According to PET-OMAD-S (machine-learned potential), monoclinic C3GeSi3Sn [#5] has a θD from elastic constants of 623.5 K.

At the PET-MAD-S 1.6 (machine-learned potential) level, orthorhombic Al3AsPSb [#44] shows a θD from elastic constants of 369.2 K.

At the LDA level, tetragonal AsIn3P2 [#119] shows a θD from elastic constants of 279.0 K.

At the PBE level, L12 MnPt3 shows a θD from elastic constants of 306.9 K.

At the MACE-MPA-0 (machine-learned potential) level, monoclinic GeN8Si4Sn [#6] shows a θD from elastic constants of 626.1 K.

According to PW91, orthorhombic Li2In intermetallic [#63] has a θD from elastic constants of 279.1 K.

According to PBEsol, monoclinic hafnium zirconium sulfide (HfZrS4) [#11] has a θD from elastic constants of 332.8 K.

At the PBEsol level, RuMnCoSi [F-43m] shows a θD from elastic constants of 521.9 K.